α-cristobalite SiO2(101) at a single-silanol coverage of 4.9 groups/nm², etch step (*CH2)Si(CH3)3 + HF(g) → *CH3 + SiF(CH3)3(g) (HF breaking the last Si-C back bond), 1.63 nm² cell by transition-state theory on rev-vdW-DF2//r²SCAN+rVV10 (remark: r2SCAN+rVV10 missed its lab check on barriers) => log10 of the forward rate per vacant site (s⁻¹) from the gas at a reactant partial pressure of 1 Torr and 25 °C -10.0, log10 of the forward rate per vacant site (s⁻¹) from the gas at a reactant partial pressure of 1 Torr and 250 °C -4.9, log10 of the forward rate per vacant site (s⁻¹) from the gas at a reactant partial pressure of 1 Torr and 600 °C -2.1, log10 of the forward rate constant (s⁻¹) at 25 °C, starting from the adsorbed reactant -9.2, log10 of the forward rate constant (s⁻¹) at 250 °C, starting from the adsorbed reactant 0.1, log10 of the forward rate constant (s⁻¹) at 600 °C, starting from the adsorbed reactant 5.1
slab of Si(110) whose top-layer atoms are each capped with one H, etch step (*Si)(*SiH)2Si(OCH3) + H2O(g) → (*Si)(*SiH)Si(OCH3)(OH) + *SiH2 (H2O breaking the Si-Si chain bond), 1.25 nm² cell by transition-state theory on r²SCAN+rVV10 (remark: this method missed its lab check on barriers) => log10 of the forward rate per vacant site (s⁻¹) from the gas at a reactant partial pressure of 1 Torr and 25 °C -27.3, log10 of the forward rate per vacant site (s⁻¹) from the gas at a reactant partial pressure of 1 Torr and 250 °C -14.6, log10 of the forward rate per vacant site (s⁻¹) from the gas at a reactant partial pressure of 1 Torr and 600 °C -7.7, log10 of the forward rate constant (s⁻¹) at 25 °C, starting from the adsorbed reactant -21.1, log10 of the forward rate constant (s⁻¹) at 250 °C, starting from the adsorbed reactant -7.3